Computed values

Within r2SCAN+rVV10, the etch step (*Si)2(*SiH)SiH + H2(g) → (*Si)(*SiH)SiH2 + *SiH (H2 breaking the Si-Si back bond) on (2×1)-reconstructed Si(100) carrying one H on every dimer atom (1.18 nm² cell) (remark: this method missed its lab check on barriers) is found to have an energy barrier from the adsorbed state of 2.55 eV, a relative energy of the transition state, with the separated reactants as zero of 2.51 eV, an energy barrier for the back reaction of 1.94 eV and a largest cumulative energy rise between any state and a later one on the reaction pathway of 2.55 eV. Within rev-vdW-DF2//r2SCAN+rVV10, the reaction SnCl4 → SnCl3* + Cl* (opening one of the surface's Si-O bonds) on dried amorphous SiO2 surface exposing strained Si sites (free OH density 1.4 nm⁻²) (1.45 nm² cell) (remark: r2SCAN+rVV10 missed its lab check on barriers; an unconfirmed saddle; one patch of a glass that a learned potential made; the slab has a lower form) is found to have a reaction barrier from the adsorbed state of 0.61 eV and a transition-state level, with the zero of energy at the separated reactants of -0.09 eV. The reaction CH3* + H* → CH4(g) (recombinative desorption) at the two atoms of one dimer (Si-CH3 and Ge-H) on otherwise H-covered Si(001)-2×1 (2.36 nm² cell) was studied in ωB97M-V//r2SCAN+rVV10 (remark: r2SCAN+rVV10 missed its lab check on barriers; a higher saddle may lie on the way; other bonds change too; the surface rearranged as it relaxed), where its barrier height equals 2.86 eV and its reverse barrier from the adsorbed products equals 1.31 eV.